Computed values

1. Mo(cht)(CO)₂*-decorated amorphous HfO₂ (6.7 OH per nm²), made by Mo(cht)(CO)₃ → Mo(cht)(CO)₂* + CO, reaction Mo(cht)(CO)2* + H2 → Mo(cht)(CO)(H2)* + CO (with further changes of bonds), 1.19 nm² of surface per supercell: r²SCAN+rVV10 (remark: not checked against measurements; a higher saddle may lie on the way; a lower path may exist; one patch of a glass that a learned potential made; the precursor's own reaction is doubtful; the reference surface relaxed to a lower form; the surface rearranged as it relaxed) activation barrier from the adsorbed state 2.65 eV, apparent activation energy relative to the separated reactants 2.54 eV
2. bare W(110) slab, reaction CH3S* + H2O → MeSH + OH* at a full inhibitor layer of methanethiol (bound by MeSH → CH3S* + ½ H2; 8.1 per nm²), 1.48 nm² of surface per supercell: rev-vdW-DF2//r²SCAN+rVV10 (remark: r2SCAN+rVV10 missed its lab check on layers' densities and losses; a higher saddle may lie on the way; other bonds change too) activation barrier from the adsorbed state 1.51 eV, apparent activation energy relative to the separated reactants 1.27 eV
3. bare Ru(0001), tricarbonyl(trimethylenemethane)ruthenium adsorbed on a full inhibitor layer of butanoic acid (bound by nPrCOOH → C4H7O2* + ½ H2; 6.3 per nm²), less one molecule per cell,, 1.57 nm² cell: rev-vdW-DF2//r²SCAN+rVV10 (remark: not checked against measurements) adsorption energy for molecular (undissociated) adsorption, negative if favorable -0.29 eV
4. bare Cu(111), tricarbonyl(trimethylenemethane)ruthenium adsorbed on a full inhibitor layer of HCOOH (bound by HCOOH → CHO2* + ½ H2; 6.7 per nm²), 1.48 nm² cell: transition-state theory on optB88-vdW//r²SCAN+rVV10 (remark: not checked against measurements; with estimated vibrations) log10 of the molecular desorption rate constant in s⁻¹ at 150 °C 11.5, log10 of the molecular desorption rate constant in s⁻¹ at 250 °C 12.7
5. non-crystalline Al₂O₃ with an areal fluorine density of 7.2 atoms nm⁻², reaction RuCp2 → Ru(C5H5)* + C5H5* (RuCp2 = bis(cyclopentadienyl)ruthenium), 1.11 nm² of surface per supercell: ωB97M-V//r²SCAN+rVV10 (remark: r2SCAN+rVV10 missed its lab check on barriers; a lower path may exist; a structure isn't fully relaxed; one patch of a glass that a learned potential made; the slab has a lower form) activation barrier from the adsorbed state 3.27 eV, apparent activation energy relative to the separated reactants 2.21 eV
6. α-cristobalite SiO₂(101) surface with 4.9 Cl atoms per nm², reaction Cl* + Hf(MeCp)2Me(OMe) → OMe* + Hf(MeCp)2MeCl (Hf(MeCp)2Me(OMe) = methoxo(methyl)bis(methylcyclopentadienyl)hafnium), at a gas pressure of 10 Pa, in a 1.63 nm² simulation cell: transition-state theory on r²SCAN+rVV10 (remark: this method missed its lab check on sticking probabilities; a higher saddle may lie on the way; an unconfirmed saddle; from a constrained structure, not a true saddle) log10 of net reaction events per site per second at 150 °C, disregarding competing reactions -8.3, log10 of net reaction events per site per second at 250 °C, disregarding competing reactions -7.6, log10 of net reaction events per site per second at 350 °C, disregarding competing reactions -7.0, log10 of net reaction events per site per second at 450 °C, disregarding competing reactions -6.6
7. 0.50 ML O/Mo(110) in the (2×1) phase (3-fold hollow sites), bis(ethylcyclopentadienyl)ruthenium adsorbed on a full inhibitor layer of butanethiol (bound by BuSH → C4H9S* + ½ H2; 5.0 per nm²), less one molecule per cell,, 1.82 nm² of surface per supercell: rev-vdW-DF2//r²SCAN+rVV10 (remark: not checked against measurements; a better pose may have been missed; the reference layer relaxed to a lower form) adsorption energy for molecular (undissociated) adsorption, negative if favorable -0.57 eV
8. clean (100) surface of TiN, tricarbonyl(trimethylenemethane)ruthenium adsorbed on a full inhibitor layer of imidazole (bound by imidazole → C3H3N2* + ½ H2; 3.9 per nm²), less one molecule per cell,, at a gas pressure of 10 Pa, in a 1.78 nm² simulation cell: transition-state theory on rev-vdW-DF2//r²SCAN+rVV10 (remark: not checked against measurements; with estimated vibrations) log10 of the equilibrium site occupancy (fraction of sites) by the intact molecule at 250 °C, neglecting reactions -5.1
9. bare Co(0001), reaction C2H5O* + H2O → EtOH + OH* at a full inhibitor layer of ethanol (bound by EtOH → C2H5O* + ½ H2; 5.4 per nm²), 1.47 nm² cell, gas at 10 Pa: transition-state theory on rev-vdW-DF2//r²SCAN+rVV10 (remark: r2SCAN+rVV10 missed its lab check on layers' densities and losses; includes a rearrangement of the surface; the top comes before the co-reactant splits) activation energy of the reaction from the adsorbed state, from the local Arrhenius slope at 250 °C 0.15 eV, log10[k(250 °C)/s⁻¹] for the adsorbed precursor state reacting 11.3
10. Si(100)-(2×1), with one NH2 and one H on each dimer, and every NH2 on the same side of the row, reaction [C4H9S]* + HfCl4 → Cl* + [C4H9S]HfCl3 at a full inhibitor layer of butanethiol (bound by BuSH + NH2* → C4H9S* + NH3; 3.4 per nm²), 1.18 nm² cell, gas at 10 Pa: transition-state theory on ωB97M-V//r²SCAN+rVV10 (remark: not checked against measurements; an unconfirmed saddle; the separated products may be too high; with estimated vibrations) log10 of net reaction events per site per second at 150 °C, disregarding competing reactions -5.7, log10 of net reaction events per site per second at 250 °C, disregarding competing reactions -4.6, log10 of net reaction events per site per second at 350 °C, disregarding competing reactions -3.9
11. Ge(100)-p(2×2) (bare surface, buckled dimers), reaction PH2(tBu) → PH(tBu)* + H* (PH2(tBu) = (tert-butyl)phosphine), at a gas pressure of 10 Pa, in a 1.28 nm² simulation cell: transition-state theory on optB88-vdW//r²SCAN+rVV10 (remark: r2SCAN+rVV10 missed its lab check on sticking probabilities; a lower path may exist; the product can fall back, so it assumes a further step that takes 1 s) log10 of net reaction events per site per second at 150 °C, disregarding competing reactions 1.5, log10 of net reaction events per site per second at 250 °C, disregarding competing reactions 0.2, log10 of net reaction events per site per second at 350 °C, disregarding competing reactions -1.9, log10 of net reaction events per site per second at 450 °C, disregarding competing reactions -3.4
12. amorphous Si3N4 with 4.3 NH2 and 4.3 NH per nm², bis(ethylcyclopentadienyl)ruthenium adsorbed on a full inhibitor layer of 1,2-ethanedithiol (bound by ethanedithiol + NH2* → C2H5S2* + NH3; 3.4 per nm²), less one molecule per cell,, 1.16 nm² cell: transition-state theory on ωB97M-V//r²SCAN+rVV10 (remark: not checked against measurements; one patch of a glass that a learned potential made; the reference layer relaxed to a lower form; the slab has a lower form; with estimated vibrations) Arrhenius activation energy for molecular desorption (250 °C) 0.85 eV, log10 of the molecular desorption rate constant in s⁻¹ at 150 °C 8.1, log10 of the molecular desorption rate constant in s⁻¹ at 250 °C 10.0, log10 of the molecular desorption rate constant in s⁻¹ at 350 °C 11.3
13. wurtzite-structure (B4) CoO(0001) with 5.7 bridging OH per nm², standing in for the native oxide of cobalt, tetrakis(dimethylamido)hafnium adsorbed on a full inhibitor layer of bis(dimethylamino)dimethylsilane (bound by SiMe2(NMe2)2 + H* → SiC4H12N* + C2H7N; 2.8 per nm²), 1.40 nm² of surface per supercell: r²SCAN+rVV10 shortest Hf–H distance between the molecule and an inhibitor (Hf in the molecule, H in the inhibitor) 3.24 Å, height of the precursor Hf atom above the topmost heavy atom of the undisturbed layer 3.7 Å, adsorbate net charge from Bader analysis 0.01 e